Within r2SCAN, a (21-34)-oriented ScGd₃O₆ surface [No. 148] (top layer GdO, then GdO and O, from the bulk band edges) is found to have an IP of 5.24 eV.
Within r2SCAN, a (100)-oriented AlHf₂ surface [No. 140] (top layer Hf, then Al) is found to have an outward displacement of the outermost Hf atoms relative to the slab centre of -0.34 Å.
Within HSE06, Ni substituting for Li (Ni_Li) in wurtz-stannite CdLi₂SiS₄ is found to have a charge-state transition level (+/0) referenced to the VBM of 1.86 eV and a donor ionization energy (+/0) of 2.01 eV.
Within r2SCAN, a (20-1)-oriented Cu₄Y₄K₂Se₉ surface [No. 12] (top layer K, then a half layer of Se, Se, Cu and YCu, from the bulk band edges) is found to have an IP of 3.14 eV.
Within r2SCAN+rVV10 with HSE06 band edges, Sr on Ag's site in Ag2MgSiTe4 [I-42m] (in the growth that favours it most) (remark: further charges may be stable) is found to have an E_form (E_F at midgap) of 1.84 eV.
a (110)-oriented NaIO₂F₂ surface [No. 63] (top layer a half layer of Na, then F) was studied in r2SCAN, where its energy of filled surface states above the top of the valence band equals 0.14 eV and its mean of the two principal surface stresses (tension positive) equals -0.5 N/m.
The S-vacancy pair (S_C–Va_Si) in 4H-SiC was studied in HSE06 (remark: S_C–v_Si can rearrange into a lower defect; shallow levels aren't counted), where its maximum stable defect charge q equals 1 e and its q_min (most negative stable charge) equals -2 e.
Li3BN2 [P21/c] was studied in r2SCAN with HSE06 band edges, where its Fermi-level limit for hole doping measured upward from the top of the valence band equals 1.37 eV and its n-type doping limit below the CBM equals 0.87 eV.
Within r2SCAN+U, a statistically disordered mixed crystal of Fe₀.₇₅Zn₀.₂₅Ta₂O₆ [No. 136] is found to have a mean abs. μ_spin in Fe spheres of 3.48 Bohr magnetons.
Within r2SCAN, the (111) surface plane of beta-brass (ZnCu) [No. 221] (top layer a half layer of Zn, then Cu) is found to have a γ_surf of 1.60 J m⁻².
Within HSE06, O vacancy in La2YRhO6 [P21/c] (site 4e at 0.15 0.04 0.26) (remark: further charges may be stable) is found to have a charge-state transition level (2+/+) referenced to the VBM of 0.61 eV, a charge-state transition level (2+/+) under the CBM of 3.02 eV, a charge-state transition level (+/0) referenced to the VBM of 1.33 eV and a donor ionization energy (+/0) of 2.30 eV.
C substituting for As (C_As) in AlGa₇As₈ [No. 216] (16e site, x = 0.38, y = 0.38, z = 0.38, in the growth limit that most favours the defect) was studied in r2SCAN with HSE06 band edges, where its E_form (E_F at midgap) equals 1.38 eV.
Within HSE06, the (01-12) surface of CoMnO3 [R-3] (ending in O over O and Co, from the bulk band edges) is found to have an IP of 6.50 eV.
A vacant Bi site (Va_Bi) in ZrZnBi₂O₆ [No. 146] (Wyckoff site 3a, (x, y, z) = (0, 0, 0), atomic chemical potentials minimizing the defect formation energy) was studied in r2SCAN with HSE06 band edges, where its formation energy at the VBM for charge state +2 equals 2.39 eV and its formation energy at the VBM for charge state -3 equals 6.84 eV.
a (110)-oriented Al₃GaAs₄ surface [No. 215] (top layer GaAlAs₂, then Al₂As₂, from the bulk band edges) was studied in HSE06, where its electron affinity χ equals 3.82 eV.
Within r2SCAN with HSE06 band edges, Mg on Ga's site in Ga2SbP [I-42d] (in the growth that favours it most) is found to have an E_form (E_F at midgap) of 0.29 eV.